Simulation summary

Compound, Theory, Remark, Result
R-3m Th3N4(0001) on Cmcm Ta3N5(001), r²SCAN+rVV10, -, work of separation 2.52 J m-2; shortest nearest-neighbor distance across the interface 1.93 Å; interface dipole potential 0.313 eV
hexagonal Pd2Si(10-10)/hexagonal SrCuAs(10-10) interface, r²SCAN+rVV10, this method failed a lab check: work of separation, work of separation 1.87 J m-2
Fd-3m HfMo2(100) on C2221 Y3TaO7(010), r²SCAN+rVV10, this method failed a lab check: work of separation, work of separation 2.27 J m-2
Im-3m Li(100) on I4/mcm Cr5B3(001), r²SCAN+rVV10, -, work of separation 2.59 J m-2; shortest nearest-neighbor distance across the interface 2.30 Å; junction contact potential -2.36 eV
rhombohedral B13C2(01-12)/tetragonal BaSrTi2O6(100) [perovskite (110)] interface, r²SCAN+rVV10, this method failed a lab check: work of separation, work of separation 2.45 J m-2
"trigonal BeF2(01-11)/cubic RbH(100) interface, lattice match 2", r²SCAN+rVV10, -, work of separation 0.883 J m-2; shortest nearest-neighbor distance across the interface 1.42 Å; interface dipole potential 2.26 eV
β-Ta2N(11-2-1)/cubic PbSe(110) interface, r²SCAN+rVV10, this method failed a lab check: work of separation, work of separation 1.97 J m-2
cubic Sr3SnO(100)/tetragonal Hg2GeSe4(001) interface, r²SCAN+rVV10, this method failed a lab check: work of separation, work of separation 1.82 J m-2
α-Al(111)/orthorhombic TlF(100) interface, r²SCAN+rVV10, this method failed a lab check: work of separation, work of separation 0.374 J m-2
orthorhombic perovskite SrRuO3(010)/L12 NbRh3(100) interface, r²SCAN+rVV10, -, work of separation 4.61 J m-2; shortest nearest-neighbor distance across the interface 1.97 Å; junction contact potential -0.168 eV
"orthorhombic Sc2S3(001)/cubic Si(100) interface, lattice match 3", r²SCAN+rVV10, -, work of separation 0.981 J m-2; shortest nearest-neighbor distance across the interface 2.28 Å; interface dipole potential -0.804 eV
"α-Ta(100)/cubic antiperovskite Ca3PN(100) interface, lattice match 2", r²SCAN+rVV10, this method failed a lab check: work of separation, work of separation 2.04 J m-2
Fm-3m Ag(111) on C2/m Zn2V2O7(110), r²SCAN+rVV10, this method failed a lab check: work of separation, work of separation 0.669 J m-2
C2/m HgCdO2(100) on C2/c Y2SiO5(10-1), r²SCAN+rVV10, -, work of separation 1.18 J m-2; shortest nearest-neighbor distance across the interface 2.18 Å; interface dipole potential 0.315 eV
rhombohedral PtTe(0001)/cubic SrCl2(110) interface, r²SCAN+rVV10, this method failed a lab check: work of separation, work of separation 0.306 J m-2
rock-salt KH(100)/cubic BaSnO3(100) interface, r²SCAN+rVV10, -, work of separation 2.21 J m-2; shortest nearest-neighbor distance across the interface 1.90 Å; interface dipole potential -2.67 eV
Fm-3m Yb(111) on Fm-3m Cu(111), r²SCAN+rVV10, -, work of separation 2.48 J m-2; shortest nearest-neighbor distance across the interface 2.69 Å; junction contact potential -2.16 eV
I4/mcm Mo2B(001) on I-42m Cu2HgGeS4(001), r²SCAN+rVV10, this method failed a lab check: work of separation, work of separation 3.06 J m-2
Im-3m Mo(110) on F-43m GaAs(110), r²SCAN+rVV10, this method failed a lab check: work of separation, work of separation 2.77 J m-2
Fm-3m TiC(100) on Fm-3m NbN(100), r²SCAN+rVV10, -, work of separation 4.15 J m-2; shortest nearest-neighbor distance across the interface 2.16 Å; junction contact potential 1.28 eV
β′-TaRu(110)/wurtzite-derived Mg2PN3(100) interface, r²SCAN+rVV10, this method failed a lab check: work of separation, work of separation 2.10 J m-2
R-3 MgTiO3(01-12) on Pnnm OsAs2(010), r²SCAN+rVV10, -, work of separation 0.468 J m-2; shortest nearest-neighbor distance across the interface 1.86 Å; interface dipole potential -0.965 eV
"orthorhombic AlTaO4(010)/orthorhombic GeS(100) interface, lattice match 2", r²SCAN+rVV10, -, work of separation 0.470 J m-2; shortest nearest-neighbor distance across the interface 2.05 Å; interface dipole potential -0.230 eV
I4/m CsAgO(110) on F-43m AlP(110), r²SCAN+rVV10, -, work of separation 0.327 J m-2; shortest nearest-neighbor distance across the interface 3.11 Å; interface dipole potential -1.86 eV